DFT results

formula	space group	case	theory	remark	distance of the dopant's acceptor level from the nearer band edge [eV]
calciotantite (Ta4CaO11)	-	zirconium-for-tantalum substitution	derived from HSE06, and from the study of a defect (r2SCAN, against HSE06's band edges)	-	1.32
Al3YN4	Cm	beryllium-for-aluminum substitution	derived from HSE06, and from the study of a defect (r2SCAN, against HSE06's band edges)	-	1.18
Ga2Sr3O6	I4/mmm	sodium-for-strontium substitution	derived from HSE06, and from the study of a defect (r2SCAN, against HSE06's band edges, with one trapped carrier's self-interaction removed)	-	0.59
ZnGeO3	Pnma	Li on Zn's site	derived from HSE06, and from the study of a defect (r2SCAN, against HSE06's band edges, with one trapped carrier's self-interaction removed)	-	0.67
ZnMg2S3	Cc	lithium-for-magnesium substitution	derived from HSE06, and from the study of a defect (r2SCAN, against HSE06's band edges, with one trapped carrier's self-interaction removed)	-	0.98
InS	Pnnm	Cd on In's site	derived from HSE06, and from the study of a defect (r2SCAN, against HSE06's band edges, with one trapped carrier's self-interaction removed)	-	0.52
MgLa2O2Se2	P-4m2	calcium-for-lanthanum substitution	derived from HSE06, and from the study of a defect (r2SCAN, against HSE06's band edges, with one trapped carrier's self-interaction removed)	-	0.55
rocksalt MgSe	-	lithium-for-magnesium substitution	derived from HSE06, and from the study of a defect (r2SCAN, against HSE06's band edges, with one trapped carrier's self-interaction removed)	-	0.22
Al8SbAs7	F-43m	beryllium-for-aluminum substitution	derived from HSE06 and from a hydrogen-like model (on r2SCAN's band mass)	-	0.08
Ga4HgP4Se	R3m	zinc-for-gallium substitution	derived from HSE06 and from a hydrogen-like model (on r2SCAN's band mass)	-	0.05
Ba2ErBiO6	C2/m	K on Ba's site	derived from HSE06, and from the study of a defect (r2SCAN, against HSE06's band edges)	4f levels left out	0.69
triclinic MoZnO4	-	lithium-for-zinc substitution	derived from HSE06, and from the study of a defect (r2SCAN, against HSE06's band edges)	-	1.04